{"compound": "K2BaCd2O4", "space_group": "No. 12", "method": "GGA-PBEsol", "energy of formation [eV/atom]": -1.49}